Calculated properties

GGA-PBE predicts that InAuTl2Cl6 [P-3m1] has an atomic volume of 31.4 Å³/atom. r²SCAN+D3(BJ) predicts that WMo3S8 [Imm2] has a unit-cell parameter a of 3.169 angstrom, a b of 24.67 angstrom, a c lattice constant of 5.490 angstrom, a density ρ of 5.633 g cm⁻³, an avg. NN distance rNN of 2.400 angstrom and a shortest S–X distance (X in the first shell) of 2.397 angstrom. PET-MAD-S 1.6 (machine-learned potential) gives AlInAsSb [R3m] (with the lattice vectors of InGaAsSb) a C44 of 21.37 GPa, a ν (Hill average) of 0.300, a longitudinal acoustic velocity (polycrystalline average) of 4.223 km/s, a polycrystalline transverse sound velocity of 2.259 km/s and a θD from the mean sound velocity of 245.5 K. GGA-PBEsol gives MoTiBa2O6 [Fm-3m] a θD from the mean sound velocity of 568.7 K. revPBE+D3(BJ) gives cadmium chloride [R-3m] ((0001)-plane biaxial strain: +1%) an electron effective mass of 0.37 m₀. PW91 predicts that Cu2PF [P-4m2] has a mean density of states in a window of roughly ±0.2 eV centred on EF of 0.251 states/eV per atom and a ⟨vF⟩ of 6.617 10⁵ m/s. GGA-PBE predicts that zinc blende SnGe (remark: doubtful) has a mean density of states in a window of roughly ±0.2 eV centred on EF of 0.055 states/eV per atom. PET-OMat-S+D3(BJ) (machine-learned potential) predicts that Janus SnSSe [P3m1] has an atomic volume of 24.3 Å³/atom.